We ran HSE06+D3 on C6H14O5 (C2) (at 3 GPa) and found that its electron band mass is 2.94 m0. When Zn2Hg2SSe2Te (Amm2) (on the lattice of Zn2Cd2SSe2Te) is calculated with B1WC (remark: doubtful: the gap is so narrow that the bands may be crossed or inverted), the calculated bandgap is 0.05 eV. We ran PET-MAD-S 1.6 (machine-learned potential) on Sc2SSe2 (C2/m) and found that its Voigt–Reuss–Hill shear modulus is 39.13 GPa, its E_Hill is 93.80 GPa, its Poisson's ratio (Voigt–Reuss–Hill average) is 0.199, its vL (polycrystal) is 5.091 km/s, its shear sound speed (polycrystalline) is 3.122 km/s and its elastic Debye temperature θD is 359.9 K. When Lu6PdIn2 (P-62m) is calculated with r2SCAN, the E_form is -0.49 eV atom⁻¹. When Ti2TaAl (P4/mmm) is calculated with PBEsol, the bulk modulus B is 134 GPa. We ran HSE06 on Ba2BiTaO6 (R-3) (at 4 GPa) and found that its lattice parameter along the a axis is 6.032 Å, its lattice constant c is 14.52 Å, its D_calc is 8.282 g/cm^3, its mean nearest-neighbour distance is 2.154 Å, its shortest O–X distance (X in the first shell) is 1.982 Å and its d_max from O to its first coordination shell is 1.982 Å. When Si5Ge3Sn2 (Cm) is calculated with GFN1-xTB (tight binding), the min. optical phonon freq. at Γ (imag. as negative) is 39.36 cm⁻¹. We ran r2SCAN on CoPd5 (R32) and found that its lattice parameter along the a axis is 4.744 Å, its lattice constant c is 13.49 Å, its D_calc is 11.20 g/cm^3 and its mean nearest-neighbour distance is 2.731 Å. When C4H9NO2Se (P-1) (-0.5% uniaxial strain along [010]) is calculated with HSE06+D3(BJ), the calculated minimum vertical band gap is 5.219 eV and the harmonic average of the effective mass of holes over crystal directions is 2.556 m0. When CuTlS2 (P-4m2) is calculated with MACE-MPA-0 (machine-learned potential), the Voigt–Reuss–Hill shear modulus is 17.40 GPa, the E_Hill is 46.96 GPa, the stiffness matrix element C11 is 82.98 GPa, the stiffness matrix element C12 is 30.43 GPa, the stiffness matrix element C13 is 42.44 GPa and the stiffness matrix element C33 is 70.85 GPa. When Eu2MnH6 (P-3m1) is calculated with PBEsol+U+SOC, the net magnetization is 1.66 Bohr magnetons per atom. We ran SCAN on TiNbO4 (I-4m2) (on the lattice of TiVO4) and found that its N(E) within ~0.2 eV of EF is 0.642 states/eV per atom. When Y4SiGeTe2 (Imma) (Imma order with 46% unlike pairs) is calculated with PET-OMAD-S (machine-learned potential), the average volume per atom is 26.5 Å^3/atom. We ran vdW-DF2 on Ir3Pd5 (P4/mmm) and found that its average volume per atom is 16.5 Å^3/atom. We ran r2SCAN+rVV10 on magnesium metagermanate ilmenite (+1% uniaxial strain along [0001]) and found that its electron band mass is 0.35 m0. When CaGa4O7 (C2/c) is calculated with r2SCAN, the lattice parameter along the a axis is 13.15 Å, the b is 9.147 Å, the lattice constant c is 5.636 Å, the D_calc is 4.366 g/cm^3, the mean nearest-neighbour distance is 1.873 Å and the lattice angle β of the conventional cell is 104.8 °. We ran EV93 on K2AgAuO2 (C2/m) (remark: doubtful) and found that its electron band mass is 0.86 m0. We ran MACE-MPA-0 (machine-learned potential) on Sc3Pd2GaSn3 (P-6) and found that its stiffness matrix element C44 is 44.46 GPa, its Poisson's ratio (Voigt–Reuss–Hill average) is 0.321, its vL (polycrystal) is 4.404 km/s, its shear sound speed (polycrystalline) is 2.262 km/s and its elastic Debye temperature θD is 276.3 K. We ran HISS on FeCo2Rh (I-4m2) (on the lattice of FeIr2Rh) and found that its net magnetization is 2.04 Bohr magnetons per atom. We ran PBEsol on CaAg2S2 (P-3m1) (at 20 GPa) and found that its calculated bandgap is 1.05 eV. When Ti4PdCu (I422) is calculated with revTPSS (remark: doubtful: it includes the strain energy of another functional's geometry), the E_form is -0.14 eV atom⁻¹. We ran r2SCAN+rVV10 on PtSi2O4 (P21/c) and found that its onset of the high-absorption region (α ≥ 10/μm) is 2.866 eV, its reflectance at 589 nm is 18.80 %, its refractive index n (λ = 589 nm) is 2.521, its k (589 nm) is 0.144, its refractive index n (λ = 193 nm) is 2.154 and its k (193 nm) is 1.366. When SrSiO3 (Pm-3m) (-0.5% biaxial strain in the (001) plane) is calculated with HSE06, the calculated minimum vertical band gap is 5.529 eV, the elastic strain energy is 0.639 meV per atom and the average in-plane normal stress (+ tensile, − compressive) is -1.870 GPa. We ran PBEsol on L12 VPt3 and found that its N(E) within ~0.2 eV of EF is 1.071 states/eV per atom, its spin polarization P close to the Fermi level is 73.95 % and its largest atomic spin magnetic moment is 1.390 Bohr magnetons. When VPt3 (phase not stated) is measured, the ordered moment is 1 μB (for V, 1.7 K, atomically ordered). We ran PET-MAD-S 1.6+D3(BJ) (machine-learned potential) on C6H4S4 (P21/c) (remark: without LO-TO splitting) and found that its highest Γ-point phonon frequency is 3224 cm⁻¹. When TaVSSe3 (P3m1) is calculated with rev-vdW-DF2, the E_form is -0.85 eV atom⁻¹. When PdTeI2 (P21/m) is calculated with rev-vdW-DF2 (remark: doubtful: this method may have relaxed the cell to another structure than the given one), the N(E) within ~0.2 eV of EF is 0.109 states/eV per atom. We ran vdW-DF2 on FeCo3Ge (Cmcm) (at 2 GPa) and found that its net magnetization is 1.28 Bohr magnetons per atom. When ScRuZn5 (P4/mmm) is calculated with r2SCAN, the E_form is -0.14 eV atom⁻¹. We ran LC-ωPBE on Cu2SiSe3 (Cc) (+4.5% biaxial strain in the (100) plane, other dimensions held) and found that its onset of the high-absorption region (α ≥ 10/μm) is 5.966 eV, its reflectance at 589 nm is 15.34 %, its refractive index n (λ = 589 nm) is 2.288, its k (589 nm) is 0.000, its refractive index n (λ = 193 nm) is 3.263 and its k (193 nm) is 0.896. We ran PBEsol on HfRh5 (Cmmm) (+0.5% biaxial strain in the (001) plane) and found that its calculated bandgap is 0.00 eV. We ran PBEsol on Co6PdRu (Pmm2) and found that its net magnetization is 1.24 Bohr magnetons per atom.